DFT results

When K2HgGeBr6 [#146] is calculated with r2SCAN+rVV10, the n-type DOS effective mass is 0.67 m₀, the N_c at 300 K is 1.4e+19 per cm³, the gap to the next-higher conduction band is 3.08 eV, the valence-band hole effective mass is 0.61 m₀, the valence band DOS mass is 2.2 m₀ and the valence band effective density of states N_v at 300 K is 8.3e+19 per cm³. When MnGa2SbO8 [#65] is calculated with r2SCAN+U, the single-crystal elastic constant C11 is 484 GPa, the single-crystal elastic constant C12 is 42.3 GPa, the single-crystal elastic constant C13 is 119 GPa, the single-crystal elastic constant C22 is 343 GPa, the single-crystal elastic constant C23 is 156 GPa and the single-crystal elastic constant C33 is 461 GPa.